Computed values

Within transition-state theory on rev-vdW-DF2//r²SCAN+rVV10, the reaction O-H* + MoOF4 → O-MoOF3* + HF at a full inhibitor layer of acetic acid (bound by AcOH + OH* → C2H3O2* + H2O; 3.4 per nm²), less one molecule per cell, on amorphous SiO₂ surface with an OH density of 4.1 nm⁻² (cell footprint 1.45 nm², gas pressure set to 10 Pa) (remark: not checked against measurements; one patch of a glass that a learned potential made; the slab has a lower form; with estimated vibrations) is found to have a log10(k/s⁻¹) from the adsorbed state at 400 °C of 5.7.

A surface Ru atom (bonded to H and 9 Ru; 1.2 Å below the adsorbate-free surface's top heavy atom) beside intact adsorbed C2H6 on Ru(0001) with a quarter monolayer of atomic oxygen adsorbed at hcp hollows in a (2×2) arrangement (surface concentration Γ = 0.99 nm⁻²) was studied in r²SCAN ΔSCF on r²SCAN+rVV10 geometries, where its Ru 3d5/2 core-level binding energy (CLBE, Fermi-level reference, aligned to one measured peak) equals 279.56 eV, its Ru 3d5/2 BE shift from the substrate signal equals -0.43 eV, its Ru 3d5/2 core-level shift excluding final-state screening, relative to the same line of the substrate equals -0.40 eV and its final-state relaxation term in BE(Ru 3d5/2) − BE(substrate Ru 3d5/2) equals -0.03 eV.

Within r²SCAN+rVV10, Pca2₁ ZrO₂ with 3.12% Mg on cation sites, compensated by vacancies on 1.56% of O sites (0 GPa, one Zr₃₁MgO₆₃ quasirandom supercell, lowest of the unconstrained ferroelectric switching paths found, 32 formula units) (remark: not checked against measurements) is found to have an energy barrier for polarization reversal of 28.3 meV per formula unit.

Within RPBE ΔSCF on r²SCAN+rVV10 geometries, an O atom (in C4MoO4; bonded to C; O-C 1.17 Å) of reacted Mo(CO)6 (split into C4MoO4 (on Rh) and 2 × CO (on Rh)) on clean (111) surface of rhodium (surface concentration Γ = 1.01 nm⁻²) (remark: not checked against measurements; other products may be lower) is found to have an O 1s binding energy plus the adsorbate-free surface's work function, minus the 1s binding energy of O bonded to C in gaseous hexacarbonylmolybdenum of -3.66 eV.